Computed values

PBEsol on r²SCAN geometries predicts that an interstitial Ir atom in orthorhombic ZrSi₂ in Cmcm, no. 63 (remark: not checked against measurements) has an Ir defect formation energy (reference: elemental bulk Ir) of -0.85 eV. r2SCAN meta-GGA gives an interstitial B atom in trigonal V₂N in P-31m, no. 162 (another low site, B next to 6 V and 2 N, 1.96 Å from the nearest ideal V site) (remark: not checked against measurements; the lowest interstitial has a host atom off its site, which may take a high barrier to reach) a ΔE without ZPE vs. the lowest-energy r2SCAN site (B next to 6 V and 1 N, host N off-lattice) of 0.15 eV. RPBE//r²SCAN+rVV10 gives the reaction CoCp(CO)2 → Co(C5H5)(CO)* + CO* (dissociative adsorption) on clean copper (110) surface (1.08 nm² cell) (remark: r2SCAN+rVV10 missed its lab check on barriers; a higher saddle may lie on the way; a structure isn't fully relaxed) a transition-state energy relative to the separated reactants of 0.63 eV and a barrier for the reverse reaction of 0.47 eV. LAK on r²SCAN geometries predicts that the F-43m AlP host with selenium incorporated at 1.56% of the phosphorus lattice positions (3.8×10²⁰ cm⁻³) (periodic array of neutral dopants, at the undoped r2SCAN lattice, no spin-orbit coupling) (remark: not checked against measurements) has a shift of the lowest split CBM level upon doping of -0.098 eV, a CB-edge spectral weight in the lowest split level of 32 %, a doping-induced shift of the second-lowest level of the split conduction band edge of 0.005 eV and a CB-edge spectral weight in the 2nd-lowest split level of 67 %. r2SCAN meta-GGA gives cubic SrTiO3 (Pm-3m) with Sb on 3.7% of the Ti sites (6.2×10²⁰ cm⁻³) (periodic array of neutral dopants, at the undoped r2SCAN lattice, no spin-orbit coupling) (remark: not checked against measurements; forms that distort the whole host were lower) a band velocity at EF normalised to the undoped value after correction for band folding by the dopant array of 0.98, a spectral weight of the band crossing EF after unfolding of 88 %, a site-projected band weight on Sb (Fermi surface) of 0.1 % and a projection of the pristine host band onto the atom the dopant replaces, at the Fermi surface of 3.6 %. RPBE on r²SCAN geometries gives substitutional Mg on the Ru site in tetragonal Ru₂Al₃ in I4/mmm, no. 139 (rich limits set by the pure elements or spontaneous vacancies, ignoring other compounds) (remark: not checked against measurements) a dissolution energy of Mg from bulk Mg (Ru-rich) of 1.94 eV and a dissolution energy of Mg from bulk Mg (Al-rich) of 0.25 eV. rev-vdW-DF2 predicts that an ordered monolayer of the alcohol C10H5F17O (R-OH → RO* + ½ H2, R = 1H,1H,2H,2H-perfluorodecyl) on adsorbate-free Mo(110) surface (2.38 molecules per nm², 1 per cell) (remark: this kind of calculation missed its lab check; such changes were mostly too negative) has a change in work function after coating (Δφ) of -0.67 eV. r2SCAN meta-GGA gives an interstitial C atom in tetragonal Ta₄N₅ in I4/m, no. 87 (under 1 bar each of CH4 and H2, if no compound forms) (remark: not checked against measurements) a log10 of the carbon solubility (atoms per host atom) at 100 °C of -49.5, a log10 of the carbon solubility (atoms per host atom) at 400 °C of -25.5 and a log10 of the carbon solubility (atoms per host atom) at 800 °C of -14.2. r²SCAN+rVV10 predicts that a free-standing (-111) film of 6 cation layers cut from monoclinic (P21/c) ZrO2 (bare, doped with 1 Al for Zr and 1 F for O per 44 Å² cell, dopants in the second cation layer) (remark: not checked against measurements) has a mean doping-induced bond-vector change in cation layer 1 from the dopant-side face of 0.14 angstrom, a mean doping-induced bond-vector change in cation layer 2 from the dopant-side face of 0.23 angstrom, a mean doping-induced bond-vector change in cation layer 3 from the dopant-side face of 0.06 angstrom, a mean doping-induced bond-vector change in cation layer 4 from the dopant-side face of 0.03 angstrom, a mean doping-induced bond-vector change in cation layer 5 from the dopant-side face of 0.01 angstrom and a mean doping-induced bond-vector change in cation layer 6 from the dopant-side face of 0.01 angstrom. binary-encounter-Bethe (BEB) theory on Hartree-Fock orbitals with an ωB97M-V threshold predicts that gaseous PHCl (name: chlorohydridophosphorus) (remark: this method missed its lab check) has a peak value of the total electron ionisation cross-section Q_ion of 7.13 Å². LAK on r²SCAN geometries gives an O atom (bonded to 1 In and 3 Zn; to 1 In and 4 Zn without the defect; 3.80 Å from the defect) at an O vacancy with one H 4.1 Å away (charge -1; as H on metal; the missing O was bonded to 1 In and 3 Zn; the metals nearest to the vacant site are In at 1.4 Å, Zn at 1.8 Å, Zn at 2.1 Å, Zn at 2.7 Å and Zn at 3.3 Å) in amorphous InZnO_x (In/Zn = 1/3) (remark: such values missed their lab check; a learned potential made the glass; it may ionize in a larger cell; metals trap two of the electrons, and in HSE06 such forms are almost never as stable as charge +1) a ¹⁷O NMR quadrupolar coupling parameter C_Q of 2.27 MHz. ωB97M-V//ωB97X-D3(BJ) gives the gas-phase reaction MoH2Cp2 + Si(OH)(CH3)(OSiH3)2 → MoH(OSi(CH3)(OSiH3)2)Cp2 + H2 (second reactant: a molecular model of a silanol beside a methyl; surface modeled: a low-k organosilicate) an Eckart tunneling coefficient of the highest-lying transition state at 100 °C of 1.3, an Eckart tunneling coefficient of the highest-lying transition state at 200 °C of 1.2, an Eckart tunneling coefficient of the highest-lying transition state at 300 °C of 1.1 and an Eckart tunneling coefficient of the highest-lying transition state at 400 °C of 1.1. optB86b-vdW gives a bilayer of H-MoSeTe (Se-Mo-Te from the bottom) in AbA AcA stacking (sites lettered from the bottom, anions in capitals) (remark: not checked against measurements) a change in electrostatic potential from the bottom vacuum to the top vacuum of 1316.8 mV. HSE06 on r²SCAN geometries predicts that an In atom (with a share of the trapped electrons; neighbours O at 2.15, 2.28, 2.28 and 2.30 Å; nearest metal In at 2.96 Å; 5.11 Å from the defect) at interstitial H (charge -1; as a hydroxyl; nearest metals Zn at 2.6 Å, Zn at 2.6 Å, In at 2.7 Å, In at 2.7 Å and Zn at 3.0 Å) in amorphous InZnO_x (In/Zn = 1/1) (remark: such values missed their lab check, which had only other elements; a learned potential made the glass; it may ionize in a larger cell; metals trap two of the electrons, and in HSE06 such forms are almost never as stable as charge +1; includes a lasting rearrangement of the glass; the sign means little, as η is near 1) has a quadrupole coupling constant C_Q of ¹¹⁵In of -211 MHz and a quadrupolar asymmetry of 0.94. r2SCAN meta-GGA gives a pair made of substitutional Si on the Ga site and substitutional Mg on the Ga site in GaN (charge 0, atom: N with 1 Si at 1.74 Å, 2 Ga at 1.97 to 1.98 Å and 1 Mg at 2.09 Å, 1.7 Å from the defect) a net Bader charge on N in the ground state of -1.98 e and a N Bader charge variation ΔQ with respect to the perfect lattice of -0.37 e. rev-vdW-DF2 gives the reaction H2* → 2 H* on Ru(10-15) precovered with 1.8 dmbd per nm² (1.69 nm² cell, dmbd: 2,3-dimethylbutadiene) (remark: this method missed its lab check on clean surfaces' barriers; no saddle was found on the path; the clean surface's cell may differ in width) a shift in the gas-referenced energy maximum of the proposed path relative to the clean surface of -0.04 eV. LAK on r²SCAN geometries gives a Zn atom (bonded to 4 O; 3.77 Å from the defect) at interstitial H (charge +1; as a hydroxyl; nearest metals Zn at 2.3 Å, Ga at 2.6 Å, Ga at 2.7 Å, In at 2.9 Å and Zn at 2.9 Å) in amorphous In-Ga-Zn oxide (In:Ga:Zn = 1:1:4) (remark: such values missed their lab check; a learned potential made the glass) a C_Q (e²qQ/h) of ⁶⁷Zn of -21.4 MHz. r²SCAN+rVV10 predicts that c-CeO₂(110) (fluorite, Fm-3m, free-standing slab, 8 cation layers) (with 2 HCl taken up on each face per 42 Å² cell) (remark: the same calculation in HSE06 missed its lab check; sensitive to the arrangement of H; the k-mesh can miss a band edge) has an ionisation energy I from bulk Ev at the face with higher E_vac of 7.81 eV and an ionization energy from the bulk VBM at the surface with the lower vacuum level of 7.61 eV. r2SCAN meta-GGA gives an In atom (with a share of the trapped electrons; neighbours O at 2.17, 2.21, 2.22, 2.23 and 2.30 Å; nearest metal Ga at 2.84 Å; 1.88 Å from the defect) at an O vacancy (charge 0; the missing O was bonded to 1 In and 2 Ga; nearest metals Ga at 1.5 Å, In at 1.9 Å, Ga at 2.4 Å, Ga at 3.3 Å and Ga at 3.7 Å) in amorphous 2:3:1 indium-gallium-zinc oxide (remark: such values missed their lab check, which had only other elements; a learned potential made the glass; the sign means little, as η is near 1) a quadrupole coupling constant C_Q of ¹¹⁵In of 92 MHz and a quadrupolar asymmetry of 0.93. PBE0-D3(BJ)//ωB97X-D3(BJ) gives the exchange reaction RuOF₄(g) + SiH₂Cl₂(g) → RuH(O)F₃(g) + SiHCl₂F(g) (remark: not checked against measurements; a species has a lower, rearranged form) a ΔrH(298 K) of -173.3 kJ/mol. TASK on r²SCAN geometries predicts that GaP (F-43m) with a substitutional zinc concentration of 1.5×10²¹ cm⁻³ (6.25% of the gallium sublattice) (periodic array of neutral dopants, at the undoped r2SCAN lattice, no spin-orbit coupling) (remark: not checked against measurements) has a CBM-referenced L-valley energy of the dopant-free host of 0.239 eV, a doping-induced shift of the L valley relative to the conduction band edge of -0.036 eV, an undoped-host Γ-valley offset EΓ − Ec of 0.808 eV and a doping-induced shift of the Γ valley relative to the conduction band edge of -0.029 eV. LAK on r²SCAN geometries gives an O atom (bonded to 3 In and 1 Ga; 3.43 Å from the defect) at interstitial H (charge +1; as a hydroxyl; nearest metals In at 2.7 Å, In at 2.7 Å, In at 2.8 Å, Ga at 3.0 Å and Ga at 3.4 Å) in amorphous InGaO_x (In/Ga = 1/1) (remark: such values missed their lab check; a learned potential made the glass; the sign means little, as η is near 1) a ¹⁷O NMR quadrupolar coupling parameter C_Q of -2.55 MHz. collision-limit rate theory on ωB97M-V//ωB97X-D3(BJ) gives the gas-phase proton-transfer reaction YCl₃ + H₂O₂ → Y(OOH)Cl₂ + HCl (remark: this method missed its lab check on rates; no saddle was found, and the real rate may be far lower) a decadic logarithm of an upper limit on the reaction rate constant in cm³ per molecule per second at 100 °C in the high-pressure limit of -10.2, a decadic logarithm of an upper limit on the reaction rate constant in cm³ per molecule per second at 200 °C in the high-pressure limit of -10.1, a decadic logarithm of an upper limit on the reaction rate constant in cm³ per molecule per second at 300 °C in the high-pressure limit of -10.0 and a decadic logarithm of an upper limit on the reaction rate constant in cm³ per molecule per second at 400 °C in the high-pressure limit of -9.9. HSE06 on r²SCAN geometries predicts that an O atom (bonded to 1 In, 1 Ga and 2 Zn; 3.07 Å from the defect) at an O vacancy holding one H (charge +1; as H on metal; the missing O was bonded to 2 In and 1 Ga; nearest metals In at 1.9 Å, In at 2.1 Å, Ga at 2.8 Å, Zn at 3.3 Å and Ga at 3.4 Å) in amorphous 1:3:2 indium-gallium-zinc oxide (remark: such values missed their lab check; a learned potential made the glass; the sign means little, as η is near 1) has a ¹⁷O NMR quadrupolar coupling parameter C_Q of 3.18 MHz.